HfMo₂O₈ (hafnium molybdate) in #12, temperature: 300
functional: r2SCAN+rVV10
phonon thermal conductivity along the c axis at 300 K from r2SCAN Boltzmann transport calculations: 1.57 W/(m K)

ceria (CeO2) in Fm-3m, temperature: 300
functional: DFT (r2SCAN)
phonon thermal conductivity along the c axis at 300 K from r2SCAN Boltzmann transport calculations: 13.95 W/(m K)
observed: thermal conductivity 11.5 W/(m K) (ceramic, 311 K, not fully dense, bulk density 6.20 g/cm3, high vacuum apparatus)

CuAlTe₂ (copper aluminum ditelluride) in #115, temperature: 300
functional: DFT (r2SCAN)
phonon thermal conductivity along the c axis at 300 K from r2SCAN Boltzmann transport calculations: 10.65 W/(m K)
observed: CuAlTe2 (chalcopyrite, I-42d): thermal conductivity 0.032 W/(cm K)

BaYbFe₆Pt₂Sb₂₄ in #148, temperature: 300
functional: DFT (r2SCAN)
phonon thermal conductivity along the c axis at 300 K from r2SCAN Boltzmann transport calculations: 1.46 W/(m K)

Mg₂AlSbN₄ in #31, temperature: 300
functional: DFT (r2SCAN)
phonon thermal conductivity along the c axis at 300 K from r2SCAN Boltzmann transport calculations: 60.48 W/(m K)

wurtzite Ge₀.₅Si₀.₅, temperature: 300
functional: DFT (r2SCAN)
phonon thermal conductivity along the c axis at 300 K from r2SCAN Boltzmann transport calculations: 97.88 W/(m K)
r2SCAN gain in phonon thermal conductivity at 300 K with all elements monoisotopic: 42.6 %

InSnTaO₆ in #150, temperature: 300
functional: DFT (r2SCAN)
phonon thermal conductivity along the c axis at 300 K from r2SCAN Boltzmann transport calculations: 7.57 W/(m K)

Al2W3(PO4)2S6 in P321, temperature: 300
functional: r2SCAN+rVV10
phonon thermal conductivity along the c axis at 300 K from r2SCAN Boltzmann transport calculations: 0.86 W/(m K)

Cs2HgSnTe4 in Fddd, temperature: 300
functional: r2SCAN+rVV10
phonon thermal conductivity along the c axis at 300 K from r2SCAN Boltzmann transport calculations: 0.25 W/(m K)

AuInSiTe₄ in #82, temperature: 300
functional: DFT (r2SCAN)
phonon thermal conductivity along the c axis at 300 K from r2SCAN Boltzmann transport calculations: 0.72 W/(m K)

Ag3TaTe4 in P-43m, temperature: 300
functional: r2SCAN+rVV10
phonon thermal conductivity along the c axis at 300 K from r2SCAN Boltzmann transport calculations: 2.24 W/(m K)

GaAsO₄ (gallium arsenate) in #65, temperature: 300
functional: DFT (r2SCAN)
phonon thermal conductivity along the c axis at 300 K from r2SCAN Boltzmann transport calculations: 41.05 W/(m K)